amorphous oxide of Ga and Zn in the atomic ratio 1:1, O atom (bonded to 1 Ga and 2 Zn; 1.64 Å from the defect) at interstitial H (charge -1; as a hydroxyl; nearest metals Zn at 2.3 Å, Zn at 2.5 Å, Zn at 2.6 Å, Zn at 2.6 Å and Ga at 2.8 Å) by HSE06 on r2SCAN geometries (remark: such values missed their lab check; a learned potential made the glass; metals trap two of the electrons) => C_Q(¹⁷O) 3.57 MHz
reaction of adsorbed Al(C2H5)3 with adsorbed CuI to form adsorbed Al(C2H5)3I and an adsorbed copper atom on Al/Cu-terminated θ-CuAl2(101) by optB88-vdW//rev-vdW-DF2 (remark: this method puts whole depositions too far uphill) => reaction energy with each species adsorbed separately 0.23 eV
gas-phase ligand-exchange reaction Hf(CH3)3F + Al(CH3)3 → Hf(CH3)4 + Al(CH3)2F by CCSD(T)//ωB97X-D3(BJ) (remark: not checked against measurements) => enthalpy of reaction at 298 K 37.5 kJ/mol
supported W_5 cluster on a single layer of WS2, most stable configuration found, no reaction with the surface by r2SCAN+rVV10 (remark: this method missed its lab check; the intact adatom is only metastable; rests on an intact structure that is metastable against reacting with the surface) => per-atom dissociation energy of the supported cluster into isolated adatoms 3.18 eV, dissociation energy for loss of one atom as an isolated adatom 4.03 eV
CoCp(CO)2 adsorbed on α-cristobalite SiO2(101) with 4.9 F per nm², adsorbed as the whole molecule, 0.61 per square nanometre by r2SCAN+rVV10 => surface preparation energy (distortion to the adsorption geometry) 0.01 eV, ΔE_def of the adsorbate 0.01 eV, interaction energy of adsorbate and substrate frozen in their adsorbed geometries -0.63 eV, dispersion component of the adsorption energy from the nonlocal correlation functional -0.34 eV
the aqueous cleavage of the Zn-O bond of Zn(OH)(H2O)2-OIn(OH)2(H2O) (a cluster model of an oxide of In, Ga, Zn or Sn, such as IGZO or ITO) by HF, 3 further explicit waters, etchant at 1 mol/L, a path on which the metal first binds the new group by ωB97M-V/C-PCM//B3LYP-D4 (remark: this method missed its lab check; the change with temperature is unreliable; the metal has fewer neighbors than in many solids, so may react far more easily than its film; the metal may hold too few waters; ωB97M-V's barriers on metals are below measured ones; forms with a further bridge, which can be much lower, were left out) => base-10 logarithm of the per-bond Eyring rate in s⁻¹ at 80 °C and an etchant concentration of 1 mol L⁻¹ 7.2
sinoite (Si2N2O), B_Si–Al_Si complex, charge +1, spin 3/2, about C1 symmetry, nucleus: Si with 1 O at 1.61 Å and 3 N at 1.69 to 1.78 Å, 1.78 Å from the atom with the most spin by HSE06 (remark: the isotropic part lacks core polarization) => isotropic part of the ²⁹Si hyperfine tensor 9.82 MHz, ²⁹Si anisotropic hyperfine parameter b (with A∥ = a + 2b) -0.12 MHz
chd(ads) → cyclo[CH2CHCHCHCHCH](ads) + H(ads) on CO-precovered Rh(111) (7.9 CO per nm²), 1.01 nm² cell, chd: 1,3-cyclohexadiene by r2SCAN+rVV10//rev-vdW-DF2 (remark: the same calculation in rev-vdW-DF2 missed its lab check on clean surfaces' barriers; the slab's lower magnetic state isn't used) => Ea from the adsorbed reactant 0.26 eV, Ea,rev (from separately adsorbed products) 0.62 eV
amorphous In-Ga oxide (In:Ga = 2:1), O atom (bonded to 1 In and 2 Ga; 3.96 Å from the defect) at interstitial H (charge +1; as a hydroxyl; nearest metals Ga at 2.6 Å, In at 2.7 Å, In at 2.8 Å, In at 2.8 Å and Ga at 3.1 Å) by r2SCAN (remark: not checked against measurements; a learned potential made the glass; without the cell's charged background, about 0.2 eV higher per unit of positive charge; with the core hole its sign may differ) => initial-state ΔBE(O 1s) vs. the O mean in the defect-free film -0.07 eV, initial-state chemical shift of the O 1s XPS binding energy from the same atom's defect-free value 0.06 eV
Si-N bond cleavage in Si(NH2)(OH)2-N(SiH3)2 (silicon nitride cluster model) by HO2⁻ in water, O-O bond of HO2⁻ retained, associative pathway, 3 additional explicit waters, etchant concentration 1 mol/L by ωB97M-V/SMD//B3LYP-D4 (remark: this method missed its lab check) => ΔG of the reactant complex vs. separated reactants (25 °C) -11.7 kJ/mol, ΔG_TS1 relative to the sum of the isolated reactants (Si–O bond making, T = 25 °C) 42.2 kJ/mol, relative free energy ΔG of the adduct IM1 at 25 °C (separated reactants taken as zero) 19.6 kJ/mol, Gibbs free energy of the second transition state (H transfer) relative to the separated reactants at 25 °C 33.5 kJ/mol, ΔG(IM2) relative to isolated reactants (adduct, T = 25 °C) 11.5 kJ/mol, ΔG‡ for Si-O bond formation via TS3 measured from the separated reactants at 25 °C 38.5 kJ/mol
zincblende GaP [F-43m, No. 216], P_Ga defect, charge 0, C3v symmetry, local vibrational mode: the 3rd highest of 3, mostly of atoms other than the defect's P, in a phonon gap by RPBE at r2SCAN's lattice (remark: its lab check passed, but had no case like this) => ω_harm (64-site cell, 1 k-point) 298 1/cm
ZrO2 (polar orthorhombic, No. 29) doped with Sc and W on 12.5% and 6.25% of the cation sites respectively, zero stress, one Zr26Sc4W2O64 special quasirandom structure (SQS) by r2SCAN (remark: not checked against measurements) => unit-cell parameter a 5.286 Å, unit-cell parameter b 5.053 Å, c lattice parameter 5.083 Å
Ni [Fm-3m], free-standing 0.49 nm thick (110) film, 4 atomic layers by PBEsol (remark: not checked against measurements) => excess energy with respect to bulk at 0 K 0.726 eV per atom, energy relative to bulk, normalised to the nominal surface area (T = 0 K) 2.74 J/m^2
a-Al2O3 with F (reconstructed), recoil ejection of F from the surface, PKA: outermost F with 1 F–Al bond to the surface, direction: outward normal, cell: 1.11 nm², temperature: 0 K by HSE06 on r2SCAN geometries (remark: not checked against measurements; a learned potential made the glass) => energy cost of removing a neutral fluorine atom with all atomic positions fixed 6.87 eV
bare Ti(0001), surface Ti atom (bonded to 9 Ti, and to 2 Cl and W of the adsorbate; 0.3 Å above the adsorbate-free surface's top heavy atom; one of 2 alike) beside the adsorbed product of the step WCl5 → WCl4* + Cl*, coverage 0.84 per nm² by PBEsol ΔSCF on r2SCAN+rVV10 geometries (remark: its lab check passed, but had no case like this; the product may have lower forms) => Ti 2p3/2 binding energy (referenced to the Fermi level, calibrated to one measured line) 453.86 eV, titanium 2p3/2 core-electron binding energy shift (ΔCEBE) from the same level in the substrate 0.12 eV
w-AlN, Cr_Al defect, M_tot = 3 μ_B at q = 0, M_tot = 4 μ_B at q = -1 by r2SCAN (remark: such energies were too low in their lab check) => vertical emission energy for radiative capture of an electron by the defect in charge state 0 0.88 eV, vertical photoionization energy for electron emission from charge state -1 2.36 eV, vertical emission energy for radiative hole capture at charge state -1 2.55 eV, vertical photoionization energy for hole emission from charge state 0 4.03 eV
the reaction SiCl4* → SiCl3* + Cl* on Si-terminated IrSi(011) (axes b < a < c) precovered with 10.2 P per nm², 1.57 nm² cell by r2SCAN+rVV10//rev-vdW-DF2 (remark: the same calculation in rev-vdW-DF2 missed its lab check on clean surfaces' barriers; DFT didn't follow the whole path; it binds differently on the clean surface) => transition-state energy relative to that on the clean surface, both referenced to the gas phase 0.07 eV
OH-terminated m-ZrO2(-111) (4.5 bridging OH nm⁻²), surface Zr atom (bonded to 6 O, and to N of the adsorbate; 1.5 Å below the adsorbate-free surface's top heavy atom) beside intact adsorbed SiH2(NEt2)2, adsorbed at a surface density of 0.75 × 10¹⁴ per cm² by r2SCAN ΔSCF on r2SCAN+rVV10 geometries (remark: its lab check passed, but had no case like this; its calibration, in a metal, may not carry over; a bond of the surface opens; less sure for a transition metal in a compound) => Zr 3d5/2 core-level binding energy (CLBE, from the surface's pre-adsorption vacuum level, aligned to one measured peak) 185.91 eV
the gas-phase ion-pair formation e⁻ + Ti(GeH3)(NMe2)3 → Ti(NMe2)3⁺ + GeH3⁻ + e⁻ by ωB97M-V//ωB97X-D3(BJ) (remark: not checked against measurements) => thermochemical threshold at 0 K 6.49 eV
Ge(110) surface with each top-layer Ge bonded to one H, after 0.7 O/nm² are adsorbed, A = 1.36 nm² per surface cell by r2SCAN+rVV10 (remark: this method missed its lab check on level shifts) => highest occupied energy level in the top half of the slab with respect to vacuum -4.58 eV, lowest empty level of the top half of the slab, measured from vacuum -3.56 eV
bare Si(111)-(2×2) surface with adatoms, reaction GeH3SiH3(g) → GeH3* + SiH3* (dissociative adsorption; GeH3 goes to the Si adatom and SiH3 to the Si rest atom) at an adatom and the nearest rest atom (bare Si and bare Si), lateral cell area of 1.54 nm² by r2SCAN+rVV10 (remark: not checked against measurements) => E_ads before reaction (negative = bound) -0.37 eV, reaction energy relative to the separated reactants -2.17 eV
amorphous phase of Ru36W54N10, melt-quench model by r2SCAN on PBEsol geometries (remark: a learned potential made the glass) => DOS at the Fermi level 0.68 states/(eV atom)
bare Ir(111), band of the symmetric C-H stretch of CH2 bonded to two C (2 modes per cell) at the reacting site after the step Ru(EtCp)2 → C14H17Ru* + H* (Ru(EtCp)2 dissociates at a C-H bond of an ethyl's CH3), 1.0 nm² cell by r2SCAN+rVV10 (remark: not checked against measurements; the product may have lower forms) => IR intensity per cell with the field normal to the surface 5.1 km/mol
the reaction 13/5 Ti5Si3(s) + SiH3Cl(g) → 11/5 Ti5Si4(s) + 1/2 TiCl2(s) + 3/2 TiH2(s) by RPBE//rev-vdW-DF2 (remark: not checked against measurements) => ΔE_elec of reaction -1.82 eV, free energy change of the reaction at 200 °C, 1 bar of each gas -0.67 eV, free energy change of the reaction at 300 °C, 1 bar of each gas -0.45 eV, free energy change of the reaction at 400 °C, 1 bar of each gas -0.22 eV
ligand exchange Sb(N(CH3)2)3 + Al(CH3)3 → Sb(N(CH3)2)2(CH3) + Al(N(CH3)2)(CH3)2 in the gas phase by ωB97X-D3(BJ) => interatomic distance R(Sb-C) of the newly created bond in the first product 2.13 Å, Mayer bond index for the Sb-C bond formed in the first product 1.08, Hirshfeld stockholder charge on the first product's antimony atom 0.40 e, distance between the newly bonded Al and N atoms in the second product 1.78 Å, Mayer bond order of the second product's new aluminum–nitrogen bond 1.14, Hirshfeld atomic charge of Al in the second reaction product 0.57 e
short-circuited capacitor of tetragonal P4mm PbZr0.5Ti0.5O3(001) with TiC(001) electrodes, 16 cation planes thick, ending in (Zr,Ti)O2 below and PbO above, ordered alloy, rock-salt TiC strained to fit the film, abrupt single-domain model, polarized toward the top interface by RPBE on r2SCAN+rVV10 geometries (remark: the same calculation in HSE06 missed its lab check; the electrode is strained by up to 7.7%; carriers spilled into the film in r2SCAN+rVV10, so barriers and fields reflect a pinned band edge, not the interface) => φBn at the interface where P points from the electrode into the film 0.84 eV, EC − EF at the interface that the polarisation points towards -0.21 eV, φBp at the interface where P points from the electrode into the film 1.67 eV, hole SBH at the interface on the head side of the polarization vector 2.72 eV
product complex for the gas-phase ligand-exchange reaction ZrHF3 + SiH4 → ZrH2F2 + SiH3F, spin-zero state by ωB97M-V//ωB97X-D3(BJ) (remark: not checked against measurements) => enthalpy change from the free reactants at 298 K 66.3 kJ/mol
Ta2N [P-31m, No. 162], helium trapped by the tantalum vacancy, He adjacent to 3 N, incl. Ta vacancy formation, μ_He from He(g), μ_Ta from pure Ta by RPBE on rescaled r2SCAN geometries (remark: not checked against measurements) => heat of solution without zero-point correction 3.40 eV, dissolution energy with r2SCAN zero-point correction 3.49 eV
gas-phase dissociation Cr(CO)4(PMe3) → Cr(CO)3(PMe3) + CO by ωB97M-V//ωB97X-D3(BJ) (remark: not checked against measurements) => BDE at 0 K 1.61 eV
reaction MoO(PhEt)* → MoO* + PhEt* on Mo(321), PhEt: ethylbenzene by harmonic transition-state theory on optB88-vdW//rev-vdW-DF2 (remark: the same calculation in rev-vdW-DF2 missed its lab check on barriers; an adsorbate's ring lies on the surface, and has nearly left its metal) => log10 kf(200 °C) in s⁻¹ 5.5, log10 kf(300 °C) in s⁻¹ 6.8, log10 kf(400 °C) in s⁻¹ 7.7
Ar impurity at the (10-11) symmetric tilt boundary with [1-210] tilt axis in hexagonal close-packed Ru, areal solute density 1/0.66 nm⁻² by RPBE (remark: the same calculation in r2SCAN missed its lab check) => E_seg at the most favorable segregation site, relative to a substitutional site in bulk Ru (negative if bound) -0.86 eV
amorphous oxide of In and Zn in the atomic ratio 1:5, Zn atom (bonded to 3 O; to 4 O without the defect; 2.29 Å from the defect) at an O vacancy holding two H (charge 0; as two H on metals; the missing O was bonded to 4 Zn; nearest metals Zn at 1.7 Å, Zn at 2.0 Å, Zn at 2.1 Å, Zn at 2.6 Å and In at 3.1 Å) by r2SCAN (remark: such values missed their lab check; a learned potential made the glass) => QCC C_Q for Zn-67 49.1 MHz, asymmetry ηQ of the quadrupole coupling tensor 0.36